KPb2LaCl8 in Pmmm by r2SCAN+rVV10 → EFG tensor eigenvalue Vzz for K 0.55 ×10²¹ V/m², asymmetry parameter of the electric field gradient at K 0.48, modulus of the potassium nuclear quadrupole coupling e²Qq/h 0.806 MHz, highest K NQR frequency 0.418 MHz, EFG tensor eigenvalue Vzz for Pb -7.97 ×10²¹ V/m², asymmetry parameter of the electric field gradient at Pb 0.90
CsYMnSe3 in Cmcm by r2SCAN+rVV10 → EFG tensor eigenvalue Vzz for Cs 5.74 ×10²¹ V/m², asymmetry parameter of the electric field gradient at Cs 0.32, modulus of the cesium nuclear quadrupole coupling e²Qq/h 0.476 MHz, highest Cs NQR frequency 0.101 MHz, EFG tensor eigenvalue Vzz for Y 3.31 ×10²¹ V/m², asymmetry parameter of the electric field gradient at Y 0.41
Ti3Cu2Au2 in I4/mmm by DFT (r2SCAN) → EFG tensor eigenvalue Vzz for Cu -1.37 ×10²¹ V/m², asymmetry parameter of the electric field gradient at Cu 0.00, modulus of the copper nuclear quadrupole coupling e²Qq/h 7.26 MHz, highest Cu NQR frequency 3.63 MHz
Ti8RhCu3 in P4/mmm by DFT (r2SCAN) → EFG tensor eigenvalue Vzz for Rh 2.39 ×10²¹ V/m², asymmetry parameter of the electric field gradient at Rh 0.00
Ag2RhV2Se6 in P-1 by DFT (r2SCAN) → EFG tensor eigenvalue Vzz for Ag -18.3 ×10²¹ V/m², asymmetry parameter of the electric field gradient at Ag 0.01, EFG tensor eigenvalue Vzz for Rh -6.99 ×10²¹ V/m², asymmetry parameter of the electric field gradient at Rh 0.72, EFG tensor eigenvalue Vzz for V 3.50 ×10²¹ V/m², asymmetry parameter of the electric field gradient at V 0.26
HfTi2Fe3 in P4/mmm by DFT (r2SCAN) → EFG tensor eigenvalue Vzz for Hf -2.36 ×10²¹ V/m², asymmetry parameter of the electric field gradient at Hf 0.00, modulus of the hafnium nuclear quadrupole coupling e²Qq/h 192 MHz, highest Hf NQR frequency 41.2 MHz, EFG tensor eigenvalue Vzz for Ti 0.12 ×10²¹ V/m², asymmetry parameter of the electric field gradient at Ti 0.00
Mg2IrGe in P63/mmc by DFT (r2SCAN) → EFG tensor eigenvalue Vzz for Mg -0.50 ×10²¹ V/m², asymmetry parameter of the electric field gradient at Mg 0.00, modulus of the magnesium nuclear quadrupole coupling e²Qq/h 2.41 MHz, highest Mg NQR frequency 0.723 MHz, EFG tensor eigenvalue Vzz for Ge 17.8 ×10²¹ V/m², asymmetry parameter of the electric field gradient at Ge 0.00
Pd5Ag2Zn in I4/mmm by DFT (r2SCAN) → EFG tensor eigenvalue Vzz for Ag 3.32 ×10²¹ V/m², asymmetry parameter of the electric field gradient at Ag 0.03, EFG tensor eigenvalue Vzz for Zn -1.41 ×10²¹ V/m², asymmetry parameter of the electric field gradient at Zn 0.00, modulus of the zinc nuclear quadrupole coupling e²Qq/h 4.15 MHz, highest Zn NQR frequency 1.24 MHz